{"compound": "the reactant complex of the gas-phase protolysis IrCl3 + (CH3)3CNH2 → Ir((CH3)3CNH)Cl2 + HCl", "system": "triplet", "method": "ωB97X-D3(BJ)", "entropy relative to the separated reactants at 298 K and 1 bar [J/(mol K)]": -183.8, "net Hirshfeld charge on the first reactant moiety [e]": -0.34, "net spin population on the first reactant fragment": 1.97}
{"compound": "pre-reactive complex in the gas-phase oxidative addition of HBr to Rh(Me-amd)(CO)2 giving RhH(Me-amd)Br(CO)2", "system": "singlet; Me-amd: N,N'-dimethylacetamidinate", "method": "ωB97X-D3(BJ)", "entropy relative to the separated reactants at 298 K and 1 bar [J/(mol K)]": -140.4, "net Hirshfeld charge on the first reactant moiety [e]": 0.12}
{"compound": "the product complex of the gas-phase ligand exchange Nb(N(CH3)2)5 + Al(CH3)3 → Nb(N(CH3)2)4(CH3) + Al(N(CH3)2)(CH3)2", "system": "singlet", "method": "ωB97X-D3(BJ)", "entropy relative to the separated reactants at 298 K and 1 bar [J/(mol K)]": -251.9, "N···Al separation in the additional bonding contact between the reactants [Å]": 1.97, "bond order (Mayer) of the additional N···Al bonding interaction between the reactants": 0.60, "net Hirshfeld charge on the first reactant moiety [e]": 0.26}
{"compound": "reactant complex of the gas-phase protolysis Co(EtCp)2 + HCOOH → Co(EtCp)(HCOO) + EtCpH", "system": "doublet; EtCpH: 1-ethylcyclopentadiene", "method": "ωB97X-D3(BJ)", "entropy relative to the separated reactants at 298 K and 1 bar [J/(mol K)]": -145.2, "net Hirshfeld charge on the first reactant moiety [e]": 0.05, "net spin population on the first reactant fragment": 0.99}
{"compound": "the reactant complex of the gas-phase ligand exchange Ni(EtCp)2 + Al(CH3)3 → Ni(EtCp)(CH3) + Al(EtCp)(CH3)2", "system": "triplet", "method": "ωB97X-D3(BJ)", "entropy relative to the separated reactants at 298 K and 1 bar [J/(mol K)]": -186.5, "net Hirshfeld charge on the first reactant moiety [e]": 0.25, "net spin population on the first reactant fragment": 1.97}
{"compound": "reactant complex of the gas-phase protolysis TaHCp2(OH)2 + H2O → TaCp2(OH)3 + H2", "system": "spin-zero state", "method": "ωB97X-D3(BJ)", "entropy relative to the separated reactants at 298 K and 1 bar [J/(mol K)]": -135.9, "net Hirshfeld charge on the first reactant moiety [e]": 0.07}
{"compound": "reactant complex of the gas-phase protolysis Sc(Me-amd)Cp2 + HCl → Sc(Me-amd)CpCl + CpH", "system": "singlet; Me-amd: N,N'-dimethylacetamidinate", "method": "ωB97X-D3(BJ)", "entropy relative to the separated reactants at 298 K and 1 bar [J/(mol K)]": -160.1, "net Hirshfeld charge on the first reactant moiety [e]": 0.12}
{"compound": "pre-reactive complex of the abstraction SiCl(CH3)3 + O → SiCl(CH2)(CH3)2 + OH in the gas phase", "system": "in the S = 1 spin state", "method": "ωB97X-D3(BJ)", "entropy relative to the separated reactants at 298 K and 1 bar [J/(mol K)]": -93.3, "net Hirshfeld charge on the first reactant moiety [e]": 0.00, "net spin population on the first reactant fragment": 0.05}
{"compound": "the product complex of the gas-phase abstraction WOF4 + SiH3 → WOF3 + SiH3F", "system": "doublet", "method": "ωB97X-D3(BJ)", "entropy relative to the separated reactants at 298 K and 1 bar [J/(mol K)]": -120.5, "net Hirshfeld charge on the first reactant moiety [e]": -0.30, "net spin population on the first reactant fragment": 0.99}
{"compound": "the product complex of the gas-phase abstraction Cu(iPr-amd) + O → Cu(CH3CH(CH3)NC(CH3)NC(CH3)CH3) + OH", "system": "triplet; iPr-amd: N,N'-diisopropylacetamidinate", "method": "ωB97X-D3(BJ)", "entropy relative to the separated reactants at 298 K and 1 bar [J/(mol K)]": -103.4, "Cu···O separation in the additional bonding contact between the reactants [Å]": 1.78, "bond order (Mayer) of the additional Cu···O bonding interaction between the reactants": 1.06, "net Hirshfeld charge on the first reactant moiety [e]": 0.49, "net spin population on the first reactant fragment": 1.85}
{"compound": "reactant complex of the gas-phase abstraction Rh(MeCp)(chd) + Br → Rh(cyclo[C(CH2)CHCHCHCH])(chd) + HBr", "system": "doublet; chd: 1,3-cyclohexadiene", "method": "ωB97X-D3(BJ)", "entropy relative to the separated reactants at 298 K and 1 bar [J/(mol K)]": -121.6, "Rh···Br separation in the additional bonding contact between the reactants [Å]": 2.63, "bond order (Mayer) of the additional Rh···Br bonding interaction between the reactants": 0.66, "net Hirshfeld charge on the first reactant moiety [e]": 0.38, "net spin population on the first reactant fragment": 0.84}
{"compound": "intermediate formed when Ti(CH3)2Br2 undergoes gas-phase ligand exchange with Al(CH3)3 to yield Ti(CH3)3Br and Al(CH3)2Br", "system": "in the singlet state, with the new bonds and those yet to be cleaved", "method": "ωB97X-D3(BJ)", "entropy relative to the separated reactants at 298 K and 1 bar [J/(mol K)]": -194.4, "Ti···Al separation in the additional bonding contact between the reactants [Å]": 2.76, "bond order (Mayer) of the additional Ti···Al bonding interaction between the reactants": 0.18, "Ti···C separation in the additional bonding contact between the reactants [Å]": 2.90, "bond order (Mayer) of the additional Ti···C bonding interaction between the reactants": 0.15, "net Hirshfeld charge on the first reactant moiety [e]": -0.03}